Formula, System, Theory, Remark, ¹⁷O QCC (C_Q) [MHz]
InGaZnO4 quenched into the amorphous state at 270 K ps⁻¹, "O atom (bonded to 1 In and 3 Zn; 3.35 Å from the defect) at interstitial H (charge -1; as H on metal; nearest metals In at 1.9 Å, In at 1.9 Å, Zn at 2.9 Å, Ga at 3.1 Å and Zn at 3.7 Å)", LAK on r2SCAN geometries, such values missed their lab check; a learned potential made the glass; usually not the lowest form at this charge, 2.27